First-principles data

Calculations on TiGaGe (Cmcm) with r2SCAN+rVV10 yield a net magnetization of 0.00 μB per atom.